| Crystal | Symmetry | Functional | Calculated band gap [eV] |
|---|---|---|---|
| CuAlGeTe4 | I-4, tetragonal | HSE06 | 0.78 |
| NiGaSn | F-43m, cubic | r²SCAN | 0.00 |